First-principles data

Within r2SCAN + SOC, FrAtCl2 (No. 166) is found to have an Eg (r2SCAN+SOC) of 1.96 eV.